Calculated properties

With r2SCAN, we obtain for CaAu₂ (Imma) an interband ε2 at 3 eV of 6.9 and an interband ε2 at 5 eV of 5.2.